Computed values

aqueous [Cu(NH3)4]⁺ (tetrahedral, singlet) was studied in ωB97M-V/SMD//B3LYP-D4 with no outer waters, where its intrinsic atomic orbital charge on Cu equals 0.69 e, its mean intrinsic atomic orbital charge per ammonia ligand equals 0.08 e and its intrinsic atomic orbital charge on the most positive H equals 0.320 e.
Within LAK on r2SCAN geometries, an O atom (bonded to 1 In and 2 Ga; 3.92 Å from the defect) at interstitial H (charge +1; as a hydroxyl; nearest metals Zn at 2.2 Å, Zn at 2.4 Å, Ga at 2.4 Å, Zn at 2.5 Å and Zn at 2.5 Å) in amorphous In-Ga-Zn-O (In:Ga:Zn = 1:3:2) (remark: such values missed their lab check; a learned potential made the glass) is found to have a quadrupole coupling C_Q of ¹⁷O of 4.92 MHz.
A Zn atom (bonded to 5 O at 1.92 to 2.44 Å) in amorphous InGaZnO4 (defect-free, quenched sample 7) was studied in LAK on r2SCAN geometries (remark: such values missed their lab check; a learned potential made the glass), where its quadrupole coupling C_Q of ⁶⁷Zn equals -28.1 MHz.
Within r2SCAN-D4//ωB97X-D3(BJ), the fragmentation of an isolated SnF₄(CO) molecule into SnF₄⁻ and CO upon electron attachment (remark: not checked against measurements) is found to have a thermochemical threshold energy at 0 K of -2.26 eV.
Within r2SCAN-D4//ωB97X-D3(BJ), the gas-phase dissociative electron attachment e⁻ + In(OMe)3 → In(OMe)2 + OCH3⁻ (remark: not checked against measurements) is found to have a thermochemical threshold energy at 0 K of 1.11 eV.
The reaction [C2H3O2]* + Ru(PhEt)(Et-chd) → [C2H3O2]Ru(PhEt)* + Et-chd (Ru(PhEt)(Et-chd) = (1-ethyl-1,4-cyclohexadiene)(ethylbenzene)ruthenium) at a full inhibitor layer of acetic acid (bound by AcOH → C2H3O2* + ½ H2; 7.6 per nm²), less one molecule per cell, on Ru (0001), bare (1.57 nm² slab cell, gas phase at 10 Pa) was studied in transition-state theory on rev-vdW-DF2//r2SCAN+rVV10 (remark: not checked against measurements; from a constrained structure, not a true saddle; with estimated vibrations), where its log10 of the net rate per site in s⁻¹, ignoring competing reactions (150 °C) equals -26.6, its log10 of the net rate per site in s⁻¹, ignoring competing reactions (250 °C) equals -21.6 and its log10 of the net rate per site in s⁻¹, ignoring competing reactions (350 °C) equals -18.1.
Within rev-vdW-DF2, the band of the rock of CH3 bonded to N (the 4th highest in wavenumber of 4 such; one mode per cell) at the reacting site after the step N-H* + SiMe3(NMe2) → N-SiMe2(NMe2)* + CH4 on β-Si3N4(0001) with 6.0 NH2 and 6.0 NH per nm² (1.5 nm² cell) (remark: not checked against measurements; the product may have lower forms) is found to have an infrared intensity (per cell, field normal to the surface) of 0.2 km/mol.
The reaction CH3* + H* → CH4(g) (recombinative desorption) at two neighbouring top atoms (Ge-CH3 and Ge-H) on otherwise H-passivated Si(111) surface (surface supercell of 1.15 nm²) was studied in r2SCAN+rVV10 (remark: not checked against measurements; a state with two lone dangling bonds may have a lower, spin-polarized form), where its reaction energy (to the separated products) equals 1.42 eV, its reaction energy (to the adsorbed products, before desorption) equals 1.33 eV and its desorption energy of the gaseous product equals 0.10 eV.
Within HSE06 + transition-state theory with a kT/h prefactor, a regular O atom near the interface of amorphous HfO2 on amorphous In3GaZn2O8 (2.0 Å into the amorphous HfO2 from interface 1, total charge +1, reaction: O-H → H on another O, sought towards the channel's middle) (remark: one path at one site in one model; a higher saddle may be missing; more than one step, with one saddle converged; not checked against measurements) is found to have a log10 of the zero-point-corrected forward rate per second (at 125 °C) of -1.8 and a log10 of the zero-point-corrected forward rate per second (at 400 °C) of 4.4.
Within HSE06, a Si dangling bond (backed by two Si and one O) with added H near the interface of HfO2/nitrided SiO2 on Si(001) (depth 0.4 Å in the Si, lower (001) face against SiO₂, interface 4) (remark: one site in one model; a lower structure may be missing; this method missed its lab check) is found to have a binding energy (positive if bound) relative to interstitial H 6.5 Å into the Si (Fermi level at the VBM of Si) of 1.97 eV, a binding energy (positive if bound) relative to interstitial H 6.5 Å into the Si (Fermi level at mid-gap of Si) of 2.77 eV and a binding energy (positive if bound) relative to interstitial H 6.5 Å into the Si (Fermi level at the CBM of Si) of 2.56 eV.
the aqueous cleavage of the Si-Si bond of SiH2-SiH2 in the ring SiH2(SiH2)4 (a cluster model of amorphous silicon) by F⁻ (extra explicit waters: 3, etchant: 1 M, mechanism: associative) was studied in PBE0-D3(BJ)/SMD//B3LYP-D4 (remark: this method missed its lab check; the change with temperature is unreliable), where its log10 of the Eyring rate per bond in s⁻¹ (80 °C, 1 mol/L of etchant) equals -1.9.
the aqueous conversion of [CeCl2(H2O)6]²⁺ (square antiprismatic, singlet) to [CeCl2(H2O)5]²⁺ (pentagonal bipyramidal, singlet) (balanced by liquid water) was studied in PBE0-D3(BJ)/SMD//B3LYP-D4 with no outer waters (remark: not checked against measurements), where its standard Gibbs energy change at 25 °C equals 9.0 kJ/mol.
the electron-induced loss of a singly charged chlorine cation from gas-phase RuFCl₂ leaving neutral RuFCl and 2 free electrons was studied in r2SCAN-D4//ωB97X-D3(BJ) (remark: not checked against measurements), where its thermochemical threshold energy at 0 K equals 15.82 eV.
Within ωB97M-V without VV10//ωB97X-D3(BJ), gaseous ZrMeF2 (name: difluoro(methyl)zirconium) (remark: not checked against measurements) is found to have a mean static electronic polarizability of 9.25 Å³.
The reaction CF3COOH → C2HO2F3(CH3)* (in which the surface's Si-C bond parts, with what it took from the surface in brackets) on methylated amorphous SiO₂ with 2.8 × 10¹⁴ Si-CH₃/cm² and 1.4 × 10¹⁴ OH/cm² (SiOCH model) (1.45 nm² slab cell, gas phase at 10 Pa) was studied in transition-state theory on HSE06-D3(BJ)//r2SCAN+rVV10 (remark: r2SCAN+rVV10 missed its lab check on sticking probabilities; one patch of a glass that a learned potential made; the slab may have a lower form; with estimated vibrations), where its log10 of the net rate per site in s⁻¹, ignoring competing reactions (150 °C) equals -27.0, its log10 of the net rate per site in s⁻¹, ignoring competing reactions (250 °C) equals -22.0, its log10 of the net rate per site in s⁻¹, ignoring competing reactions (350 °C) equals -18.7 and its log10 of the net rate per site in s⁻¹, ignoring competing reactions (450 °C) equals -16.2.
HF* → F* + H* on the Si-terminated C49-TiSi₂(021) surface (a < c < b) was studied in optB88-vdW//rev-vdW-DF2 (remark: not checked against measurements), where its reaction energy (each species adsorbed separately) equals -1.52 eV.
Within HSE06 + Boltzmann transport with a constant relaxation time, Re3As7 (space group Im-3m) (r2SCAN structure) (remark: the same calculation in r2SCAN missed its lab check on Hall coefficients for a constant mean free path; the mean Hall coefficient's sign depends on the scattering that is assumed) is found to have an ordinary weak-field Hall coefficient at 295 K (negative if electron-like) of 96.1 ×10⁻¹⁰ m³/C.
Within r2SCAN, antimony at the gallium position (SbGa) in zinc blende gallium arsenide (charge 0, atom: Sb with 4 As at 2.69 to 2.74 Å, part of the defect) is found to have a Bader charge of Sb (ground state) of 0.59 e.
Within PW6B95-D3(BJ)//ωB97X-D3(BJ), the product complex of the gas-phase protolysis Rh(acac)(cod) + HI → Rh(cod)I + Hacac (singlet; Hacac: acetylacetone (enol), acac: acetylacetonate, cod: 1,5-cyclooctadiene) (remark: not checked against measurements) is found to have an enthalpy at 298 K relative to the separated reactants of -72.8 kJ/mol.
The reaction O-H* + HfCl4 → O-HfCl3* + HCl at a full inhibitor layer of 3-hexyne (bound by hexyne + H* → C6H11*; 2.7 per nm²), less one molecule per cell, on amorphous TiO2 with 4.1 OH per nm² (1.46 nm² cell, gas at 10 Pa) was studied in transition-state theory on HSE06-D3(BJ)//r2SCAN+rVV10 (remark: not checked against measurements; an unconfirmed saddle; one patch of a glass that a learned potential made; the separated products may be too high; with estimated vibrations), where its log10 of the net rate per site in s⁻¹, ignoring competing reactions (150 °C) equals -2.7, its log10 of the net rate per site in s⁻¹, ignoring competing reactions (250 °C) equals 0.6 and its log10 of the net rate per site in s⁻¹, ignoring competing reactions (350 °C) equals 2.8.
a substrate-free HfO₂ film with a thickness of 8 cation layers, cut parallel to the (101) plane of the polar Pca21 crystal (polar axis ∥ c, double-sided HF adsorption at 3 per 36 Å² per face) was studied in LDA on r2SCAN+rVV10 geometries (remark: not checked against measurements), where its energy of the crystal that it was cut from relative to the bulk monoclinic (P21/c) phase equals 48.6 meV per cation.
Within r2SCAN + Boltzmann transport with a constant relaxation time, rhombohedral Pd₃Tl₂Se₂ (space group R3̄m, rhombohedral) (crystal structure from r2SCAN) (remark: this method missed its lab check on Hall coefficients for a constant mean free path) is found to have an ordinary weak-field Hall coefficient at 295 K (negative if electron-like) (field along a) of -2.23 ×10⁻¹⁰ m³/C, an ordinary weak-field Hall coefficient at 295 K (negative if electron-like) (field along c) of -1.01 ×10⁻¹⁰ m³/C and an ordinary weak-field Hall coefficient at 295 K (negative if electron-like) (averaged over directions) of -1.82 ×10⁻¹⁰ m³/C.
The reaction O-H* + Ru(EtCp)2 → O-Ru(EtCp)* + EtCpH (Ru(EtCp)2 = bis(ethylcyclopentadienyl)ruthenium) at a full inhibitor layer of acetic acid (bound by AcOH + OH* → C2H3O2* + H2O; 3.4 per nm²) on W native oxide, modeled as a-WO₃ with 4.1 OH/nm² (1.46 nm² slab cell, gas phase at 10 Pa) was studied in transition-state theory on optB88-vdW//r2SCAN+rVV10 (remark: not checked against measurements; from a constrained structure, not a true saddle; one patch of a glass that a learned potential made; with estimated vibrations), where its Arrhenius activation energy of the reaction from the adsorbed state (250 °C) equals 2.76 eV, its log10 of the rate constant of the reaction from the adsorbed state in s⁻¹ (250 °C) equals -13.4, its log10 of the reverse rate constant in s⁻¹ (250 °C) equals -1.2 and its log10 of the reaction probability per collision (250 °C) equals -21.4.
w-AlN with a 180° domain wall on (314̄0) (IDB* structure, kink-kink separation 3.5 cells, kink-mediated wall motion using the existing kinks) was studied in HSE06 on r2SCAN+rVV10 geometries (remark: not checked against measurements; small changes of the gap are unreliable), where its computed band gap (of a single domain, on the supercell's k-mesh) equals 5.63 eV, its computed band gap (with the walls, on the supercell's k-mesh) equals 5.51 eV, its valence band edge relative to a single domain's equals 0.10 eV and its conduction band edge relative to a single domain's equals -0.02 eV.